First-principles data

With transition-state theory on r²SCAN+rVV10, we obtain for the reaction [C2H3O2]* + Ru(EtCp)2 → EtCp* + [C2H3O2]Ru(EtCp)* (Ru(EtCp)2 = bis(ethylcyclopentadienyl)ruthenium) at a full inhibitor layer of acetic acid (bound by AcOH → C2H3O2* + ½ H2; 7.6 per nm²), less one molecule per cell, on clean ruthenium (0001) surface (1.57 nm² periodic slab, gas held at 10 Pa) (remark: not checked against measurements; from a constrained structure, not a true saddle; with estimated vibrations) a log10 of the first-order pre-exponential factor for reaction of the adsorbed species in s⁻¹ at 250 °C of 12.8 and a log10 of the rate constant from the adsorbed state in s⁻¹ at 250 °C of -28.9.
With transition-state theory on r²SCAN+rVV10, we obtain for the reaction [CH3O3S]* + HfCl4 → Cl* + [CH3O3S]HfCl3* at a full inhibitor layer of methanesulfonic acid (bound by MeSO3H → CH3SO3* + ½ H2; 6.1 per nm²) on clean tungsten (110) surface (1.48 nm² periodic slab, gas held at 10 Pa) (remark: not checked against measurements; with estimated vibrations) a log10 of the first-order pre-exponential factor for reaction of the adsorbed species in s⁻¹ at 250 °C of 13.1 and a log10 of the rate constant from the adsorbed state in s⁻¹ at 250 °C of -12.9.
Calculations on the reaction Ru(EtCp)2 → Ru(EtCp)* + EtCp* (Ru(EtCp)2 = bis(ethylcyclopentadienyl)ruthenium) at a full inhibitor layer of butanal (bound by butanal → C4H7O* + ½ H2; 5.9 per nm²), less one molecule per cell, on clean molybdenum (110) surface (1.54 nm² periodic slab, gas held at 10 Pa) with transition-state theory on r²SCAN+rVV10 (remark: not checked against measurements; from a constrained structure, not a true saddle; the inhibitors move aside, over an unknown barrier; with estimated vibrations) yield a log10 of the first-order pre-exponential factor for reaction of the adsorbed species in s⁻¹ at 250 °C of 12.9 and a log10 of the rate constant from the adsorbed state in s⁻¹ at 250 °C of -52.4.
Calculations on the reaction InCp → In* + C5H5* (InCp = (cyclopentadienyl)indium) on amorphous Al2O3 surface with an OH density of 7.2 nm⁻² (1.11 nm² periodic slab, gas held at 10 Pa) with transition-state theory on r²SCAN+rVV10 (remark: this method missed its lab check on sticking probabilities; a higher saddle may lie on the way; one patch of a glass that a learned potential made; other bonds change too; the adsorbed molecule has a nearly broken bond; the slab has a lower form; with estimated vibrations) yield a log10 of the first-order pre-exponential factor for reaction of the adsorbed species in s⁻¹ at 250 °C of 13.1 and a log10 of the rate constant from the adsorbed state in s⁻¹ at 250 °C of 5.2.
With transition-state theory on r²SCAN+rVV10, we obtain for the reaction Mo(CO)6 → MoC6O6(NH2)* (in which the surface's Si-N bond parts, with what it took from the surface in brackets) at a full inhibitor layer of acetylacetone (enol) (bound by Hacac + NH2* → C5H7O2* + NH3; 3.4 per nm²), less one molecule per cell, on amorphous Si3N4 with 4.3 NH2 and 4.3 NH per 100 Å² of surface (1.16 nm² periodic slab, gas held at 10 Pa) (remark: not checked against measurements; an unconfirmed saddle; its edge-sharing tetrahedra may be unusually reactive; one patch of a glass that a learned potential made; the slab has a lower form; with estimated vibrations) a log10 of the first-order pre-exponential factor for reaction of the adsorbed species in s⁻¹ at 250 °C of 12.2 and a log10 of the rate constant from the adsorbed state in s⁻¹ at 250 °C of -3.4.
With transition-state theory on r²SCAN+rVV10, we obtain for the reaction [C2H3O2]* + MoO2Br2 → Br* + [C2H3O2]MoO2Br at a full inhibitor layer of acetic acid (bound by AcOH + OH* → C2H3O2* + H2O; 3.4 per nm²) on amorphous SiO2 surface with an OH density of 4.1 nm⁻² (1.45 nm² periodic slab, gas held at 10 Pa) (remark: not checked against measurements; a higher saddle may lie on the way; an unconfirmed saddle; one patch of a glass that a learned potential made; the slab has a lower form; with estimated vibrations) a log10 of the first-order pre-exponential factor for reaction of the adsorbed species in s⁻¹ at 400 °C of 13.2 and a log10 of the rate constant from the adsorbed state in s⁻¹ at 400 °C of -0.3.
Calculations on the reaction HfCl4 → HfCl3* + Cl* at a full inhibitor layer of 2,2,6,6-tetramethyl-3,5-heptanedione (enol) (bound by Hthd + OH* → C11H19O2* + H2O; 1.7 per nm²), less one molecule per cell, on amorphous HfO2 surface with an OH density of 6.7 nm⁻² (1.19 nm² periodic slab, gas held at 10 Pa) with transition-state theory on r²SCAN+rVV10 (remark: not checked against measurements; one patch of a glass that a learned potential made; with estimated vibrations) yield a log10 of the first-order pre-exponential factor for reaction of the adsorbed species in s⁻¹ at 250 °C of 12.7 and a log10 of the rate constant from the adsorbed state in s⁻¹ at 250 °C of 8.0.
With transition-state theory on r²SCAN+rVV10, we obtain for the reaction RuCpEt(CO)2 → Ru(C5H5)(CO)2* + Et* (RuCpEt(CO)2 = dicarbonyl(cyclopentadienyl)(ethyl)ruthenium) on bare C54-TiSi2(001) (1.57 nm² cell, gas at 10 Pa) (remark: this method missed its lab check on sticking probabilities; a higher saddle may lie on the way; includes a rearrangement of the surface; the adsorbed molecule has a nearly broken bond; the slab has a lower form; with estimated vibrations) a log10 of the first-order pre-exponential factor for reaction of the adsorbed species in s⁻¹ at 250 °C of 12.7 and a log10 of the rate constant from the adsorbed state in s⁻¹ at 250 °C of -0.5.
Calculations on the reaction [C12H28NSi]* + HfCl4 → Cl* + [C12H28NSi]HfCl3* at a full inhibitor layer of (dimethylamino)dimethyl(octyl)silane (bound by SiMe2(nOct)(NMe2) → SiC12H28N* + ½ H2; 1.3 per nm²) on clean copper (111) surface (1.48 nm² periodic slab, gas held at 10 Pa) with transition-state theory on r²SCAN+rVV10 (remark: not checked against measurements; with estimated vibrations) yield a log10 of the first-order pre-exponential factor for reaction of the adsorbed species in s⁻¹ at 250 °C of 13.6 and a log10 of the rate constant from the adsorbed state in s⁻¹ at 250 °C of 2.4.
Calculations on the reaction B2H6 → B2H5* + H* (opening one of the surface's Si-Si bonds) on (110)-oriented silicon terminated with one hydrogen per topmost surface atom (1.25 nm² periodic slab, gas held at 10 Pa) with transition-state theory on r²SCAN+rVV10 (remark: this method missed its lab check on sticking probabilities; with estimated vibrations) yield a log10 of the first-order pre-exponential factor for reaction of the adsorbed species in s⁻¹ at 250 °C of 11.6 and a log10 of the rate constant from the adsorbed state in s⁻¹ at 250 °C of -14.5.
With transition-state theory on r²SCAN+rVV10, we obtain for the reaction O-H* + MoO2Cl2 → O-MoO2Cl* + HCl at a full inhibitor layer of acetylacetone (enol) (bound by Hacac + OH* → C5H7O2* + H2O; 2.0 per nm²) on amorphous TiO2 surface with an OH density of 4.1 nm⁻² (1.46 nm² periodic slab, gas held at 10 Pa) (remark: not checked against measurements; from a constrained structure, not a true saddle; one patch of a glass that a learned potential made; the products lie above the transition state; with estimated vibrations) a log10 of the first-order pre-exponential factor for reaction of the adsorbed species in s⁻¹ at 400 °C of 13.2.
With transition-state theory on r²SCAN+rVV10, we obtain for the reaction O-H* + HfCp(OMe)3 → O-Hf(C5H5)(OMe)2* + MeOH (HfCp(OMe)3 = (cyclopentadienyl)trimethoxohafnium) on hydroxylated monoclinic ZrO2(-111) with 4.5 bridging OH nm⁻² (1.33 nm² periodic slab, gas held at 10 Pa) (remark: this method missed its lab check on sticking probabilities; a lower path may exist; includes a rearrangement of the surface; with estimated vibrations) a log10 of the first-order pre-exponential factor for reaction of the adsorbed species in s⁻¹ at 250 °C of 11.6 and a log10 of the rate constant from the adsorbed state in s⁻¹ at 250 °C of 1.6.
Calculations on the reaction RuCp2 → C10H9Ru* + H* (by C-H scission, with the H going to the surface's N; RuCp2 = bis(cyclopentadienyl)ruthenium) at a full inhibitor layer of trimethoxy(propyl)silane (bound by Si(nPr)(OMe)3 → SiC5H13O2* + CH3O*; 1.7 per nm²), less one molecule per cell, on bare TiN(100) (1.78 nm² cell, gas at 10 Pa) with transition-state theory on r²SCAN+rVV10 (remark: not checked against measurements; with estimated vibrations) yield a log10 of the first-order pre-exponential factor for reaction of the adsorbed species in s⁻¹ at 250 °C of 12.8 and a log10 of the rate constant from the adsorbed state in s⁻¹ at 250 °C of 4.0.
With transition-state theory on r²SCAN+rVV10, we obtain for the reaction O-H* + MoCl5 → O-MoCl4* + HCl at a full inhibitor layer of butylphosphonic acid (bound by BuPO3H2 + OH* → PC4H10O3* + H2O; 1.4 per nm²), less one molecule per cell, on amorphous WO3 slab with a surface OH density of 4.1 per nm², modeling the native oxide on tungsten (1.46 nm² periodic slab, gas held at 10 Pa) (remark: not checked against measurements; one patch of a glass that a learned potential made; with estimated vibrations) a log10 of the first-order pre-exponential factor for reaction of the adsorbed species in s⁻¹ at 400 °C of 13.2 and a log10 of the rate constant from the adsorbed state in s⁻¹ at 400 °C of 8.3.